Q: What does r2SCAN+rVV10 with HSE06 band edges give for Te incorporated on the Se sublattice (Te$_\text{Se}$) in As1 Ge1 Se1 (Pnna) (growth conditions chosen to minimise the dopant's formation energy, chemical potentials of 0 eV (Te) and -0.45 eV (Se) referenced to the elements) (remark: the defect may not keep this charge in a larger cell; not checked against measurements)?
A: The E$_{f}$(q = +1, E$_{F}$ = E$_{VBM}$) is 0.16 eV.

Q: What does r2SCAN+rVV10 give for polar o-HfO$_{2}$ with 12.5% of the cations replaced by Ti (+2% biaxially strained (111) film, disorder represented by a single Hf$_{28}$Ti$_{4}$O$_{64}$ SQS, concerted polarization flip, polar and spacer layers exchanging roles) (remark: not checked against measurements)?
A: The switching barrier E$_{b}$ is 28.4 meV per formula unit, the end-point energy difference of the switching path (final minus initial) at fixed dopant arrangement is -1.9 meV per formula unit, the half of the polarisation reversal 2P_s along the c-axis is 41.6 μC cm⁻² and the spontaneous polarization along the film normal is 23.8 μC cm⁻².

Task: estimate the binary-encounter-Bethe (BEB) theory on Hartree-Fock orbitals with an ωB97M-V threshold result for gaseous InCl2Br (name: bromodichloroindium) (remark: this method missed its lab check).
Answer: maximum total ionisation cross section by electron impact 13.1 Å²

Task: estimate the r²SCAN result for cubic BN (F-43m) with C on 3.12% of the N sites (2.7×10²¹ cm⁻³) (periodic array of neutral dopants, at the undoped r2SCAN lattice, site symmetry -43m, no spin-orbit coupling) (remark: not checked against measurements; another form is close in energy, and other methods may prefer it).
Answer: doping-induced energy shift of the bottom level of the split CB edge manifold 0.083 eV, spectral weight (split conduction band edge, lowest level) 67 %, doping-induced shift of the second-lowest level of the split conduction band edge 0.187 eV and spectral weight of the second-lowest level of the split conduction band edge 33 %

Q: What does binary-encounter-Bethe (BEB) theory on G0W0 levels//ωB97X-D3(BJ) give for gaseous SiMe2Et (name: ethyldimethylsilicon) (remark: not checked against measurements)?
A: The electron energy at the ionization cross section maximum is 67 eV.

Task: estimate the RPBE on rescaled r2SCAN geometries result for a free-standing 1.37 nm thick (112) film of Al3Ti (I4/mmm) (D022 structure, 6 atomic layers) (remark: this method missed its lab check on elements' work functions).
Answer: electron work function 3.98 eV

Task: estimate the transition-state theory on r2SCAN+rVV10 result for a single Ru adatom on bare rutile TiO2(110) (remark: this method missed its lab check on barriers; the search for paths was incomplete; the adatom is metastable, as it's lower once it enters or rearranges the surface; assumes that the spin changes freely along the path; depends on the slab's thickness).
Answer: single-path hopping rate in the most favourable direction at 25 °C 2.1e+08 s⁻¹, single-path hopping rate in the most favourable direction at 100 °C 1.6e+09 s⁻¹, single-path hopping rate in the most favourable direction at 250 °C 1.7e+10 s⁻¹ and single-path hopping rate in the most favourable direction at 400 °C 6.1e+10 s⁻¹

Q: What does r²SCAN give for an O atom (bonded to 1 In, 1 Ga and 2 Zn; 3.07 Å from the defect) at an O vacancy (charge +2; the missing O was bonded to 1 In, 1 Ga and 2 Zn; nearest metals Ga at 2.0 Å, Zn at 2.1 Å, Zn at 2.5 Å, In at 2.7 Å and Ga at 3.5 Å) in amorphous multicomponent oxide with In, Ga and Zn cations in a mole ratio of 1:3:2 (remark: not checked against measurements; a learned potential made the glass; includes a lasting rearrangement of the glass; without the cell's charged background, about 0.2 eV higher per unit of positive charge; with the core hole its sign may differ)?
A: The initial-state ΔBE(O 1s) vs. the O mean in the defect-free film is 0.00 eV and the initial-state ΔBE(O 1s) vs. the same atom without the defect is 0.18 eV.

Task: estimate the GGA-PBEsol result for the band of the wag of CH2 bonded to C and Zn (mixed with the rock of CH3 bonded to C; one mode per cell) at the reacting site after the step O-H* + ZnEt2 → O-ZnEt* + C2H6 on amorphous InGaZnO4 with 6.9 OH per nm² (1.2 nm² cell) (remark: not checked against measurements; one small patch, and a learned potential made the glass; the product may have lower forms; rough, from few k-points).
Answer: integrated IR absorption intensity per cell, summed over both in-plane polarisations 4.3 km/mol

Task: estimate the r²SCAN result for an O atom (bonded to 1 Ga and 2 Zn; 2.71 Å from the defect) at an O vacancy holding one H (charge +1; as H on metal; the missing O was bonded to 1 Ga and 3 Zn; nearest metals Ga at 1.7 Å, Zn at 2.2 Å, Zn at 2.3 Å, Zn at 2.6 Å and Zn at 3.4 Å) in amorphous oxide of Ga and Zn in the atomic ratio 1:2 (remark: such values missed their lab check; a learned potential made the glass).
Answer: ¹⁷O QCC (C_Q) 4.21 MHz and EFG asymmetry parameter η 0.32

Task: estimate the HSE06 at r2SCAN's lattice result for C on O's site next to Si on Ga's site in β-Ga2O3 (C2/m) (charge -1, at a 4-fold site of O and a 4-fold site of Ga, Cs symmetry, local vibrational mode: the highest of 2, shared by the defect's C and Si) (remark: its lab check passed, but had no case like this).
Answer: harmonic vibrational frequency 1011 cm⁻¹

Task: estimate the RPBE//rev-vdW-DF2 result for Ni(tmeda)Cl adsorbed on Al-terminated NiAl(100) (tmeda: tetramethylethylenediamine) (remark: the same calculation in rev-vdW-DF2 missed its lab check).
Answer: formation energy relative to Ni(s), CH$_{4}$(g), NH$_{3}$(g), HCl(g) and H$_{2}$(g) 4.80 eV

Q: What does rev-vdW-DF2 give for CH$_{3}$CH(CH$_{2}$)NCCH$_{3}$* → CH$_{3}$C(CH$_{2}$)NCCH$_{3}$* + H* on Co/Si-terminated CoSi$_{2}$(110) (remark: this method missed its lab check)?
A: The activation energy from the adsorbed reactant is 0.91 eV.

Q: What does optB88-vdW//rev-vdW-DF2 give for the reaction Ti(CH3)2Cp2* → Ti(CH3)2(Cp)* + (Cp)* on Si/Ti-terminated Ti5Si3(0001) (remark: this method puts whole depositions too far uphill; the program warned about an electronic state)?
A: The Δ$_{r}$E for separately adsorbed species is -2.22 eV.

Q: What does r²SCAN give for cleavage through a sheet of Ni on Au sites in the (111) plane of Au (Fm-3m) (3.39 Ni per nm² or 1 per 4 primitive cells of the plane, neutral cell, cut between atomic planes 2.38 Å apart)?
A: The cleavage stress σ at an opening of 0.25 Å (unrelaxed) is 13.8 GPa, the cleavage stress σ at an opening of 0.45 Å (unrelaxed) is 15.9 GPa, the cleavage stress σ at an opening of 0.65 Å (unrelaxed) is 14.9 GPa, the cleavage stress σ at an opening of 0.9 Å (unrelaxed) is 12.1 GPa, the cleavage stress σ at an opening of 1.4 Å (unrelaxed) is 6.96 GPa and the cleavage stress σ at an opening of 2.2 Å (unrelaxed) is 2.55 GPa.

Q: What does rev-vdW-DF2 give for the surface reaction MoI$_{4}$(ad) → MoI$_{3}$(ad) + I(ad) on the Si termination of tetragonal MoSi$_{2}$(112) in the presence of preadsorbed Si (16.9 atoms per nm²) (simulation cell of 1.24 nm² in the surface plane) (remark: the layer has a lower arrangement that the search missed; the surface itself rearranges; counts from the reactant's rearranged layer)?
A: The d$_{TS}$(Mo-I), breaking bond is 3.52 Å, the imaginary frequency of the transition state (magnitude, rigid slab) is 70 cm⁻¹, the transition-state net Bader charge of the adsorbate is -0.81 e and the zero-point vibrational energy correction to the forward reaction barrier is -0.01 eV.

Task: estimate the r2SCAN+rVV10 result for MoO$_{2}$Cl$_{2}$ on GaN(0001) covered by Cl at three-quarters of a monolayer, counted per top Ga atom (undissociated, 0.95 molecules/nm²) (remark: distant slab atoms move, so it may depend on the cell's size; the slab has an unscreened polarization field).
Answer: energy cost of deforming the surface to its adsorbed geometry 1.08 eV, deformation energy of the adsorbate 1.24 eV, interaction energy of adsorbate and substrate frozen in their adsorbed geometries -3.03 eV, nonlocal dispersion contribution to the adsorption energy -0.46 eV, change in zero-point vibrational energy on adsorption 0.04 eV and highest harmonic wavenumber of the adsorbate 1042 cm⁻¹

Q: What does r²SCAN give for (111) cleavage through a layer of substitutional P on Si sites in Si (Fd$\bar{3}$m) (P areal density 3.9 nm⁻², i.e. 1 per 2 in-plane primitive cells, uncharged cell, interlayer spacing 2.36 Å at the cut)?
A: The cleavage stress σ at an opening of 0.25 Å (unrelaxed) is 15.7 GPa, the cleavage stress σ at an opening of 0.39 Å (unrelaxed) is 17.4 GPa, the cleavage stress σ at an opening of 0.45 Å (unrelaxed) is 17.3 GPa, the cleavage stress σ at an opening of 0.65 Å (unrelaxed) is 14.7 GPa, the cleavage stress σ at an opening of 0.9 Å (unrelaxed) is 11.9 GPa and the cleavage stress σ at an opening of 1.4 Å (unrelaxed) is 8.24 GPa.

Task: estimate the PBEsol on HSE06 geometries result for vanadium incorporated on the Si sublattice next to Be incorporated on the Si sublattice in 4H-SiC (P6$_{3}$mc) (4H polytype, charge 0, spin 1/2, on the hexagonal site of Si and the quasi-cubic site of Si, about C1 symmetry, nucleus: Si with 4 C at 1.86 to 1.90 Å, 1.86 Å from the atom with the most spin, the 3rd highest in isotropic coupling's size of 3 such) (remark: the isotropic part lacks core polarization).
Answer: isotropic hyperfine interaction with the ²⁹Si nucleus 15.8 MHz and anisotropic ²⁹Si hyperfine constant b (A∥ = a + 2b) -0.16 MHz

Q: What does r²SCAN give for an O atom (neighbours Zn at 1.94 Å (which has 4 O), In at 2.13 Å (5 O), In at 2.24 Å (5 O), In at 2.24 Å (6 O)) in amorphous In-Zn oxide (In:Zn = 1:1) (defect-free, quenched sample 6) (remark: not checked against measurements; a learned potential made the glass)?
A: The initial-state ΔBE(O 1s) vs. the O mean in the defect-free film is 0.40 eV.

Q: What does HSE06-D3(BJ)//r2SCAN+rVV10 with a CCSD(T) cluster correction give for the reaction O-InMe2* + H → O-InMe* + CH4 (ligand's removal by a hydrogen atom; following O-H* + InMe3 → O-InMe2* + CH4; the grafted In is bonded to one O and one OH of the surface) on α-cristobalite SiO$_{2}$(101) with a single-silanol density of 4.9 nm⁻² (periodic cell with a 1.63 nm² cross section) (remark: not checked against measurements; a lower path may exist)?
A: The barrier height measured from the separated reactants is -0.13 eV, the E(TS) − E(adsorbed products) is 1.81 eV and the overall activation energy (maximum energy increase from any state to any later state, including desorption) is 0.22 eV.

Task: estimate the HSE result for Hf on Al's site next to Mg on Al's site in θ-Al2O3 (C2/m) (charge -1, spin 1/2, on the Al site with 6 O at a mean 1.93 Å and the Al site with 6 O at a mean 1.93 Å, about C1 symmetry, nucleus: Al with 6 O at 1.82 to 1.94 Å, 3.04 Å from the atom with the most spin) (remark: the isotropic part lacks core polarization).
Answer: isotropic ²⁷Al HFCC 68.2 MHz and ²⁷Al anisotropic hyperfine constant b (A∥ = a + 2b) 1.70 MHz

Task: estimate the optB88-vdW//rev-vdW-DF2 result for MeCp–SiI$_{2}$ bond breaking, cyclo[C(CH$_{3}$)(SiI$_{2}$)CHCHCHCH]* → (MeCp)* + SiI$_{2}$*, on Si-terminated HfSi (210) (lattice parameters b < c < a) (remark: not checked against measurements).
Answer: Δ$_{r}$E for separately adsorbed species -0.62 eV

Task: estimate the LAK on r2SCAN geometries result for an O atom (bonded to 1 In and 2 Zn; 2.92 Å from the defect) at interstitial H (charge -1; as a hydroxyl; nearest metals Zn at 2.5 Å, Zn at 2.6 Å, Zn at 2.6 Å, In at 2.7 Å and In at 2.8 Å) in amorphous oxide of In and Zn in the atomic ratio 2:1 (remark: such values missed their lab check; a learned potential made the glass; it may ionize in a larger cell; metals trap two of the electrons, and in HSE06 such forms are almost never as stable as charge +1).
Answer: ¹⁷O QCC (C_Q) 5.49 MHz